{"formula": "Mg2SnGeP4", "sg": "I-4", "xc": "r2SCAN meta-GGA", "formation energy [eV/atom]": -0.40}
{"formula": "Li7TaO6", "sg": "R3", "xc": "HSE06 hybrid DFT", "calculated band gap [eV]": 6.18}
{"formula": "(221) Hf2CuSi2 surface", "sg": "P4/mbm", "xc": "r2SCAN meta-GGA", "work function [eV]": 4.21}
{"formula": "AgInSiS4", "sg": "I-4", "xc": "r2SCAN+rVV10", "lowest optical vibration at Γ [cm⁻¹]": 53, "highest vibration at Γ, with the longitudinal shift [cm⁻¹]": 555, "largest principal static permittivity": 8.69}
{"formula": "Ag2CdSnTe3S", "sg": "P1", "xc": "r2SCAN meta-GGA", "bulk modulus [GPa]": 43}
{"formula": "AgZn2InTe4", "sg": "I-42m", "case": "temperature: 300, mass of: Ag, mass: 63.5", "xc": "Boltzmann equation in r2SCAN, with Ag's mass set to 63.5", "share of the lattice thermal conductivity that is tunnelling between modes at 300 K by the Boltzmann equation in r2SCAN, with one element's mass changed [%]": 1.77, "share of the heat-carrying phonons' scattering that is by four-phonon collisions at 300 K by the Boltzmann equation in r2SCAN, with one element's mass changed [%]": 22.7, "free path beyond which half of the heat is carried at 300 K by the Boltzmann equation in r2SCAN, with one element's mass changed [nm]": 115.3, "lattice thermal conductivity along a at 300 K by the Boltzmann equation in r2SCAN, with one element's mass changed [W/(m K)]": 5.13, "lattice thermal conductivity along b at 300 K by the Boltzmann equation in r2SCAN, with one element's mass changed [W/(m K)]": 5.13, "lattice thermal conductivity along c at 300 K by the Boltzmann equation in r2SCAN, with one element's mass changed [W/(m K)]": 4.86}
{"formula": "ordered TbSe0.5S0.5", "sg": "R3m", "xc": "r2SCAN meta-GGA", "density [g/cm³]": 7.80, "energy above competing phases [meV/atom]": -4, "states at Fermi level [per eV per atom]": 0.13}
{"formula": "ZnAl2Se2S2", "sg": "C2", "xc": "r2SCAN+rVV10", "bulk modulus [GPa]": 51}
{"formula": "bcc vanadium metal", "xc": "Meep, on r2SCAN+rVV10", "wire-grid extinction ratio at 365 nm [dB]": 47.4, "wire-grid transmittance at 365 nm [%]": 59}
{"formula": "Ag2In2GeS6", "sg": "Cc", "xc": "AMSET without the carriers' screening of phonons (r2SCAN's bands fitted to HSE06's, with spin-orbit coupling)", "share of polar phonons in the pure crystal's scattering of electrons at 600 K [%]": 98, "ratio of the best axis's peak power factor with electrons at 600 K by AMSET to the worst axis's at that doping": 1.3, "peak power factor with electrons at 600 K by AMSET along the best axis [μW/(cm K²)]": 3.6, "conductivity with 10¹⁹ electrons per cm³ at 600 K by AMSET [S/cm]": 53, "mobility with 10¹⁹ electrons per cm³ at 600 K by AMSET [cm²/(V s)]": 33}
{"formula": "Sr4GeAs4", "sg": "P-43n", "xc": "r2SCAN+rVV10", "formation energy [eV/atom]": -1.20}
{"formula": "(112) HfCuSiAs surface", "sg": "P4/nmm", "xc": "r2SCAN meta-GGA", "work function [eV]": 4.45}